[r2SCAN+D3] GeSbTe glass (atomic ratio Ge:Sb:Te = 22:15:63) (remark: a learned potential made the glass): formation energy per atom = 0.025 eV atom⁻¹
[r2SCAN+rVV10] SiC0.121N0.394 glass (density 2.588 g/cm³) (remark: a learned potential made the glass; this method failed its lab check; its conductivities tend to be low): kAF (T = 300 K) = 0.894 W/m·K, α(300 K) = 0.473 mm²/s